compound; case; theory; remark; result
thermal ABC-type ALD of Ni2Al3 (A = NiCl2, B = AlI3, C = H2) on Al-terminated Ni2Al3(10-11); doses: 10 Pa for 2 s then 100 Pa for 10 s then 100 Pa for 10 s, with 5 s purges; a mean-field microkinetic model on r2SCAN+rVV10//rev-vdW-DF2 (worse than guessing on published processes); "this model missed its lab check; growth may be false or begin too cold, as the functionals may put it too far downhill; growth from the precursor alone may be false; self-limited growth, off the film's composition"; "net per-cycle Al growth at 400 °C 0.00 atoms/nm²; net per-cycle Ni growth at 400 °C 0.17 atoms/nm²"
thermal ALD of CuAl on Al/Cu-terminated η2-CuAl(001) (axes b < c < a) from Cu(dmap)2, then Al(C2H5)3; doses: 10 Pa for 2 s then 100 Pa for 10 s, with 5 s purges, dmap: 1-dimethylamino-2-propoxide; a mean-field microkinetic model on rev-vdW-DF2 (worse than guessing on published processes); "this model missed its lab check; growth from the precursor alone may be false; the precursor already loosens a ligand as it lands; the model has no sink for the precursor's carbon, so any that stays limits growth; saturation is unsure, as dense layers rebuild the surface; unlimited, CVD-like growth from an endless supply of gas, off the film's composition, with solid C favoured; the co-reactant alone keeps depositing its own metal"; "net per-cycle Al growth at 400 °C 130 atoms/nm²; net per-cycle Cu growth at 400 °C 870 atoms/nm²"